Simulation summary

Si(100)-(2×1) with H-Si-Si-H surface dimers (one H per dimer atom), reaction Si-H* + RuCpEt(CO)2 → Si-Ru(C5H5)(CO)2* + C2H6 (RuCpEt(CO)2 = dicarbonyl(cyclopentadienyl)(ethyl)ruthenium), supercell area of 1.18 nm² / r2SCAN+rVV10 / H-C distance at the transition state (a bond that the reaction forms) 1.30 Å / Ru-Si distance at the transition state (a bond that the reaction forms) 3.94 Å / Si-H distance at the transition state (a bond that the reaction breaks) 2.17 Å / Ru-C distance at the transition state (a bond that the reaction breaks) 2.40 Å / lower bound on the transition state's imaginary frequency 698 cm-1
w-ZnO containing uncompensated V_O at 6.25% of the O sites, no applied stress or strain, Zn₄₈O₄₅ cell, mono-domain / r2SCAN meta-GGA (remark: not checked against measurements) / piezoelectric constant e33 1.12 C/m² / piezoelectric constant e31 -0.51 C/m² / piezoelectric constant e15 -0.39 C/m² / piezoelectric constant e31,f of a clamped film -1.04 C/m²
one adsorbed Al atom at a B-type step (triangular, {111}-like step face) on Al(111) / transition-state theory on PBEsol with r2SCAN+rVV10's prefactor (remark: the same calculation in r2SCAN+rVV10 missed its lab check on barriers) / rate per path of hopping along the step's foot (25 °C) 530000 s⁻¹ / rate per path of hopping along the step's foot (100 °C) 1.3e+07 s⁻¹ / rate per path of hopping along the step's foot (250 °C) 4.8e+08 s⁻¹ / rate per path of hopping along the step's foot (400 °C) 3.6e+09 s⁻¹
the gas-phase dissociative electron attachment e⁻ + SnCl2(NH2)2 → SnCl2(NH2) + NH2⁻ / B2GP-PLYP-D3(BJ)//ωB97X-D3(BJ) (remark: not checked against measurements) / thermochemical threshold energy at 0 K 2.35 eV
pristine Mo(110), (cyclopentadienyl)indium adsorbed, supercell area of 1.12 nm² / r2SCAN+rVV10 (remark: the adsorbed molecule has a nearly broken bond) / shortest distance from the molecule's In to the surface's Mo 2.80 Å / shortest distance from the molecule's C to the surface's Mo 2.32 Å / shortest distance from the molecule's H to the surface's Mo 2.01 Å / elongation of the molecule's most stretched In-C bond on adsorption 48 % / net Bader charge of the adsorbed molecule -0.60 e
gas-phase dissociative electron attachment e⁻ + ZnMeBr → ZnBr⁻ + CH3 / PBE0-D3(BJ)//ωB97X-D3(BJ) (remark: not checked against measurements) / thermochemical threshold energy at 0 K 0.90 eV
gaseous As(OH)⁻, doublet, anion of: hydroxoarsenic / ωB97X-D3(BJ) / zero-point energy 0.336 eV
[Sb(OH)₅(H₂O)] in aqueous solution, octahedral, spin multiplicity 1 / ωB97M-V/SMD//B3LYP-D4 with 12 explicit outer waters / mean total intrinsic atomic orbital charge on the outer waters 0.08 e
Si–Cl bond cleavage by HF₂⁻ in aqueous solution in the Si(OSiH₃)(OH)₂-Cl cluster model of SiO₂ with residual Cl, with 3 extra explicit water molecules and 1 M etchant, via an associative route / r2SCAN-D4/SMD//B3LYP-D4 (remark: this method missed its lab check; the change with temperature is unreliable) / log10 of the Eyring rate per bond in s⁻¹ (80 °C, 1 mol/L of etchant) 7.8
CF2 adsorbed on bare monoclinic ZrO2(-111), coverage 0.75 per nm², reacted: split into CF (on O and Zr) and F (on Zr), 1 C-F bond opened / RPBE-D3//r2SCAN+rVV10 (remark: not checked against measurements; other products may be lower) / reactive adsorption energy from the gas (negative if exothermic) -2.75 eV
gas-phase electron-impact dissociative ionization NbO₂Cl + e⁻ → O⁺ + NbOCl + 2e⁻ / B2GP-PLYP-D3(BJ)//ωB97X-D3(BJ) (remark: not checked against measurements) / thermochemical threshold energy at 0 K 20.57 eV
amorphous In-Ga-Zn oxide (In:Ga:Zn = 1:1:2), In atom (bonded to 6 O; 2.87 Å from the defect) at interstitial H (charge +1; as a hydroxyl; nearest metals Zn at 2.3 Å, Zn at 2.5 Å, Ga at 2.5 Å, In at 2.9 Å and Ga at 3.0 Å) / HSE06 on r2SCAN geometries (remark: such values missed their lab check, which had only other elements; a learned potential made the glass) / quadrupole coupling C_Q of ¹¹⁵In -270 MHz